When trigonal Eu<sub>5</sub>O<sub>5</sub>Br<sub>3</sub> (P3m1, no. 156) is calculated with PBE, the formation energy is -2.65 eV/atom.

When rhombohedral Co<sub>4</sub>Ga<sub>4</sub>Ge (R-3m, no. 166) is calculated with r²SCAN, the formation energy is -0.14 eV/atom.

When FeBr2Cl (C2/c) is calculated with r2SCAN+U+rVV10, the formation energy is -0.70 eV/atom.

We ran r²SCAN on orthorhombic CsMn<sub>4</sub>AsS<sub>3</sub> (Amm2, no. 38) and found that its formation energy is -1.02 eV/atom.

When monoclinic TcRhGeAs (P2<sub>1</sub>/m, no. 11) is calculated with PBEsol, the formation energy is -0.37 eV/atom.

When monoclinic RuMoCl<sub>6</sub> (C2, no. 5) is calculated with r2SCAN+U+rVV10, the formation energy is -1.01 eV/atom.

When hexagonal Ti<sub>2</sub>PS (P6<sub>3</sub>/mmc, no. 194) is calculated with PBE, the formation energy is -1.26 eV/atom.

We ran r²SCAN on Ba3Mn2Ni4As6 (I4mm) and found that its formation energy is -0.76 eV/atom.